Calculated properties

an isolated pair of neutral Re and Hg atoms (lowest electronic state found, head-on collision, by centre-of-mass energy) was studied in scalar-relativistic PBE0 (remark: not checked against measurements), where its distance of closest approach at 300 eV equals 1.023 angstrom, its distance of closest approach at 1000 eV equals 0.781 angstrom and its distance of closest approach at 3000 eV equals 0.590 angstrom.